First-principles data

| Compound | Case | Method | Remark | Result |
|---|---|---|---|---|
| CH₂ on Mo(110) | - | r2SCAN+rVV10//rev-vdW-DF2 | the same calculation in rev-vdW-DF2 missed its lab check | formation energy referenced to gas-phase CH₄ and H₂ 0.19 eV |
| nitrogen-on-oxygen substitutional defect in InGaZnO₄ (amorphous, low density, 5.53 g/cm³) | site: O, original bonds: In 2.13/2.16/2.22/2.34 Å, Fermi level: CBM, reference states: ½N₂ and ½O₂ | r2SCAN | a learned potential made the glass; not checked against measurements, and a related check on crystals missed; one site in one model | charged-state formation energy (q = +1) 5.47 eV; charged-state formation energy (q = -1) 4.03 eV |
| interstitial hydrogen near the interfaces of a HfO₂/SiO₂ bilayer dielectric on Si(110) | 2.3 Å into the amorphous HfO2 from interface 3, the second interface of SiO2 with HfO2, bonded to 1 O at charge +1, bonded to 3 Hf at charge -1, Fermi level at the VBM of Si, against H2 molecules | r2SCAN | one site in one model; its depth differs with its charge; not checked against measurements | ΔH_f (q = +1) -0.31 eV |
| SiCl₂CH₃ adsorbed on C54-TiSi₂(111) with Si termination | - | rev-vdW-DF2 | this method missed its lab check | E_f (vs. CH₄(g), SiH₄(g), HCl(g), H₂(g)) -2.20 eV |
| interstitial H near the interface of h-BN on monolayer MoS2 | 3.6 Å into the h-BN from interface 2, bonded to 1 N at charge +1, bonded to 2 B at charge -1, Fermi level at the VBM of monolayer MoS2, against H2 molecules | HISS | one site in one model; not converged with the cell's size; not checked against measurements | ΔH_f (q = 0) 2.87 eV; ΔH_f (q = -1) 4.99 eV |
| Ti(CH3NCH2)(N(CH3)2) adsorbed on Al-terminated γ-TiAl(110) | - | r2SCAN+rVV10//rev-vdW-DF2 | the same calculation in rev-vdW-DF2 missed its lab check; the slab's lower magnetic state isn't used | energy of formation from Ti(s), CH₄(g), NH₃(g) and H₂(g) 1.67 eV |
| amorphous indium gallium oxide (In:Ga = 1:1 in atomic ratio) with interstitial oxygen | Fermi energy at the conduction band edge, ½O₂ reference, site relaxing to an O–O peroxide dimer in the 0 charge state, with Ga at 1.91 Å and In at 2.34 Å on one end, two In at 2.13 and 2.28 Å on the other | r2SCAN | a learned potential made the glass; not checked against measurements, and a related check on crystals missed; a single hole may be bound too weakly; one site in one model; includes a lasting rearrangement of the glass | charged-state formation energy (q = -1) -0.30 eV |
| CHCHCC(ads) on PtSi(011) (b < a < c setting) with outermost Si layer | - | optB88-vdW//rev-vdW-DF2 | the same calculation in rev-vdW-DF2 missed its lab check | formation energy referenced to gas-phase CH₄ and H₂ 5.59 eV |
| the Ru vacancy on hcp Ru(11-21) | in a larger cell of 140 sites, ideal cut | PBEsol | not checked against measurements; this ideal face wouldn't be stable in equilibrium | formation energy relative to the bulk 0.13 eV |
| substitutional F at the O site in amorphous Ga₂O₃ | site: O, original coordination: 3 Ga (1.84, 1.84, 1.91 Å), Fermi level: CBM, reference states: ½F₂ and ½O₂ | r2SCAN | a learned potential made the glass; not checked against measurements; one site in one model; may include the glass's own relaxation | charged-state formation energy (q = +1) 0.92 eV |
| amorphous Cu₅₀Zr₅₀ with an Cu vacancy | site average | RPBE on r2SCAN geometries | not checked against measurements; a learned potential made the glass; sites were chosen for an easy hop of the host's atom | energy of formation with respect to bulk Cu 1.12 eV |
| atomic Si adsorbed on Ru/Si-terminated CsCl-type RuSi(110) | - | optB88-vdW//rev-vdW-DF2 | the same calculation in rev-vdW-DF2 missed its lab check | formation energy referenced to gas-phase SiH₄ and H₂ 0.05 eV |
| one added water molecule (whole or as two hydroxyls) in amorphous In-Zn oxide (In:Zn = 5:1) | mean over sites beside voids, Fermi level at the conduction band minimum, against water vapour | HSE06 | a learned potential made the glass; not checked against measurements, and a related check on crystals missed; without dispersion | formation energy (charge 0, as two hydroxyls) -1.17 eV; formation energy (charge 0, as a whole molecule) -0.45 eV |
| NH adsorbed on the (010) surface of ScSi with mixed Sc/Si termination (lattice parameters c < a < b) | - | r2SCAN+rVV10//rev-vdW-DF2 | the same calculation in rev-vdW-DF2 missed its lab check; the program warned about an electronic state | formation energy referenced to gas-phase NH₃ and H₂ -0.40 eV |
| interstitial H at the interfaces of Si₃N₄ on both polar surfaces of Al₀.₂₅Ga₀.₇₅N | 1.7 Å into the amorphous Si3N4 from interface 1, the metal face, (0001), of Al0.25Ga0.75N against Si3N4, bonded to 1 N at charge +1, bonded to 1 Ga at charge -1, Fermi level at the VBM of Al0.25Ga0.75N, against H2 molecules | HISS | one site in one model; not checked against measurements | ΔH_f (q = -1) 3.79 eV |
| Ta(CH₃)(NH)Cl₂ adsorbed on the N-terminated (101̄1) surface of ε-TaN | - | RPBE//rev-vdW-DF2 | the same calculation in rev-vdW-DF2 missed its lab check; some starts fell apart, so it may be short-lived | formation energy w.r.t. Ta(s) + CH₄(g) + HCl(g) + NH₃(g) + H₂(g) -3.91 eV |